Calculated properties

Within PBEsol ΔSCF on r2SCAN+rVV10 geometries, a surface Ga atom (bonded to H and 3 O; 0.1 Å above the adsorbate-free surface's top heavy atom) beside reacted SiH4 (split into SiH3 (on O) and H (on Ga)) on clean β-Ga2O3(010) surface (at a coverage of 0.73/nm²) (remark: its lab check passed, but had no case like this; the surface is metastable, as it has a lower form; other products may be lower) is found to have a Ga 2p3/2 core-level shift with respect to the substrate line of 0.10 eV.